DFT results

| Formula | Symmetry | System | Method | Remark | E$_{form}$ [eV] |
|---|---|---|---|---|---|
| Ni$_{2}$TiAl | Fm-3m | neutral Ti monovacancy, 32-atom cell, μ$_{i}$ = μ$_{i}$(pure element) | r²SCAN | doubtful: it includes the strain energy of another functional's geometry | 2.82 |
| SnGe3 | P3m1 | neutral Ge vacancy (next to 4 Ge), 36-atom cell, Ge-rich | PET-OMat-S (machine-learned potential) | - | 1.39 |
| NbSiP | P4/nmm | neutral Si monovacancy, 24-atom cell, μ$_{i}$ = μ$_{i}$(pure element) | SevenNet-l3i5 (machine-learned potential) | - | 1.99 |
| RuCuAl4 | R-3m | neutral Al-on-Ru antisite, 24-atom cell, from the pure elements | rev-vdW-DF2 | doubtful: it includes the strain energy of another functional's geometry | 1.43 |
| ordered Ge$_{0.125}$Si$_{0.875}$ | R3m | neutral Si monovacancy (site 4 of 7), Ge-rich environment, 32 atoms per supercell | LDA | - | 3.16 |
| ZrTiGe2 | Pmma | neutral Ge-on-Zr antisite, 32-atom cell, from the pure elements | PBEsol | - | 2.24 |
| GeBiSbS4 | R3m | neutral Sb-on-Ge antisite, 28-atom cell, from the pure elements | rev-vdW-DF2 | - | 0.21 |
| YSc$_{2}$InN$_{4}$ | I-4m2 | neutral N monovacancy (next to 1 In, 3 Sc and 2 Y), 32-atom cell, μ$_{i}$ = μ$_{i}$(pure element) | MACE-MPA-0 (machine-learned potential) | - | 2.58 |